r²SCAN+rVV10 with HSE06 band edges gives an InOBr/Bi2Te2Se heterobilayer (remark: this method failed a lab check: barrier for holes) an Ev(bottom layer) - Ev(top layer) of 2.30 eV.
r²SCAN+rVV10 with HSE06 band edges gives a WSSe/PtSTe heterobilayer (remark: this method failed a lab check: barrier for holes) an Ev(bottom layer) - Ev(top layer) of 0.256 eV.
r²SCAN+rVV10 with HSE06 band edges predicts that ZrSe2 on Mo0.5W0.5S2 (remark: this method failed a lab check: barrier for holes) has an Ev(bottom layer) - Ev(top layer) of -0.0796 eV.
r²SCAN+rVV10 with HSE06 band edges gives PbFI on HfSSe (remark: this method failed a lab check: barrier for holes) an Ev(bottom layer) - Ev(top layer) of 0.788 eV.
r²SCAN+rVV10 with HSE06 band edges gives a ScOBr/HfS3 heterobilayer (remark: this method failed a lab check: barrier for holes) an Ev(bottom layer) - Ev(top layer) of 1.57 eV.
r²SCAN+rVV10 with HSE06 band edges predicts that HfS2 on MoSe2 (remark: this method failed a lab check: barrier for holes) has an Ev(bottom layer) - Ev(top layer) of 1.23 eV.
r²SCAN+rVV10 with HSE06 band edges gives InOCl on PtO2 (remark: this method failed a lab check: barrier for holes) an Ev(bottom layer) - Ev(top layer) of 0.470 eV.
r²SCAN+rVV10 with HSE06 band edges gives ZrNI on Sb2Te3 (remark: this method failed a lab check: barrier for holes) an Ev(bottom layer) - Ev(top layer) of 0.237 eV.
r²SCAN+rVV10 with HSE06 band edges predicts that a HfNI/SnS heterobilayer (remark: this method failed a lab check: barrier for holes) has an Ev(bottom layer) - Ev(top layer) of 0.203 eV.
r²SCAN+rVV10 with HSE06 band edges gives MoTe2 on GaS (remark: this method failed a lab check: barrier for holes) an Ev(bottom layer) - Ev(top layer) of -1.75 eV.
r²SCAN+rVV10 with HSE06 band edges predicts that a HfSe3/ZrSSe heterobilayer (remark: this method failed a lab check: barrier for holes) has an Ev(bottom layer) - Ev(top layer) of -0.598 eV.
r²SCAN+rVV10 with HSE06 band edges predicts that a MgBr2/PdSe2 heterobilayer (remark: this method failed a lab check: barrier for holes) has an Ev(bottom layer) - Ev(top layer) of 2.11 eV.
r²SCAN+rVV10 with HSE06 band edges gives CdI2 on PtTe2 (remark: this method failed a lab check: barrier for holes) an Ev(bottom layer) - Ev(top layer) of 2.16 eV.
r²SCAN+rVV10 with HSE06 band edges predicts that a MgPSe3/ZnPS3 heterobilayer (remark: this method failed a lab check: barrier for holes) has an Ev(bottom layer) - Ev(top layer) of -0.186 eV.
r²SCAN+rVV10 with HSE06 band edges gives a MgI2/HfSSe heterobilayer (remark: this method failed a lab check: barrier for holes) an Ev(bottom layer) - Ev(top layer) of 0.562 eV.
r²SCAN+rVV10 with HSE06 band edges gives PdS2 on ZrSSe (remark: this method failed a lab check: barrier for holes) an Ev(bottom layer) - Ev(top layer) of -0.0603 eV.